Q: What does r2SCAN+rVV10 give for ZnIn2Bi (P4/mmm)?
A: The Zn-3d N(EF) per eV per Zn atom is 0.005, the In-5s N(EF) per eV per In atom is 0.11, the In-5p N(EF) per eV per In atom is 0.28, the Bi-6s N(EF) per eV per Bi atom is 0.041 and the Bi-6p N(EF) per eV per Bi atom is 0.41.

Q: What does r²SCAN give for Au2InSb (R-3m)?
A: The Au-5d N(EF) per eV per Au atom is 0.11, the In-5s N(EF) per eV per In atom is 0.11, the In-5p N(EF) per eV per In atom is 0.40, the Sb-5s N(EF) per eV per Sb atom is 0.038 and the Sb-5p N(EF) per eV per Sb atom is 0.80.

Q: What does r²SCAN give for Co6Ga5 (C2/m)?
A: The Co-3d N(EF) per eV per Co atom is 0.38, the Ga-4s N(EF) per eV per Ga atom is 0.028 and the Ga-4p N(EF) per eV per Ga atom is 0.16.

Q: What does r²SCAN give for YbZn13 (Fm-3c)?
A: The Yb-5d N(EF) per eV per Yb atom is 0.45, the Yb-4f N(EF) per eV per Yb atom is 0.29 and the Zn-3d N(EF) per eV per Zn atom is 0.005.

Task: estimate the r²SCAN result for Nd2Fe15Co2 (R-3m).
Answer: Nd-5d N(EF) per eV per Nd atom 0.43, Fe-3d N(EF) per eV per Fe atom 0.52 and Co-3d N(EF) per eV per Co atom 0.39

Task: estimate the r2SCAN+rVV10 result for Ni2PdTe6 (P-31m).
Answer: Ni-3d N(EF) per eV per Ni atom 0.51, Pd-4d N(EF) per eV per Pd atom 0.28, Te-5s N(EF) per eV per Te atom 0.028 and Te-5p N(EF) per eV per Te atom 0.42

Task: estimate the r²SCAN result for SrZnAs2 (Pnma).
Answer: Sr-4d N(EF) per eV per Sr atom 0.088, Zn-3d N(EF) per eV per Zn atom 0.001, As-4s N(EF) per eV per As atom 0.003 and As-4p N(EF) per eV per As atom 0.067

Q: What does r²SCAN give for Mg4CdIn3 (P4/mmm)?
A: The Cd-4d N(EF) per eV per Cd atom is 0.007, the In-5s N(EF) per eV per In atom is 0.11 and the In-5p N(EF) per eV per In atom is 0.45.

Q: What does r²SCAN give for Gd3Pt2Si4 (C2/m)?
A: The Gd-5d N(EF) per eV per Gd atom is 0.57, the Gd-4f N(EF) per eV per Gd atom is 0.032, the Pt-5d N(EF) per eV per Pt atom is 0.22 and the Si-3p N(EF) per eV per Si atom is 0.26.

Q: What does r²SCAN give for Mg4Zn2In (R-3m)?
A: The Zn-3d N(EF) per eV per Zn atom is 0.005, the In-5s N(EF) per eV per In atom is 0.13 and the In-5p N(EF) per eV per In atom is 0.36.

Task: estimate the r²SCAN result for La2Pd3Si2 (C2/m).
Answer: La-5d N(EF) per eV per La atom 0.79, La-4f N(EF) per eV per La atom 0.070, Pd-4d N(EF) per eV per Pd atom 0.18 and Si-3p N(EF) per eV per Si atom 0.38

Q: What does r²SCAN give for ZrMo (P4/nmm)?
A: The Zr-4d N(EF) per eV per Zr atom is 0.94 and the Mo-4d N(EF) per eV per Mo atom is 0.56.

Q: What does r²SCAN give for HfVGa (I4/mmm)?
A: The Hf-5d N(EF) per eV per Hf atom is 0.65, the V-3d N(EF) per eV per V atom is 0.41, the Ga-4s N(EF) per eV per Ga atom is 0.007 and the Ga-4p N(EF) per eV per Ga atom is 0.13.

Q: What does r²SCAN give for CoNi3Cu (R3m)?
A: The Co-3d N(EF) per eV per Co atom is 0.91, the Ni-3d N(EF) per eV per Ni atom is 0.96 and the Cu-3d N(EF) per eV per Cu atom is 0.15.

Q: What does r²SCAN give for La2FeNiSi4 (Amm2)?
A: The La-5d N(EF) per eV per La atom is 0.64, the La-4f N(EF) per eV per La atom is 0.078, the Fe-3d N(EF) per eV per Fe atom is 1.07, the Ni-3d N(EF) per eV per Ni atom is 0.52 and the Si-3p N(EF) per eV per Si atom is 0.22.

Task: estimate the r²SCAN result for BaMgIn (C2/m).
Answer: Ba-5d N(EF) per eV per Ba atom 0.97, In-5s N(EF) per eV per In atom 0.037 and In-5p N(EF) per eV per In atom 1.05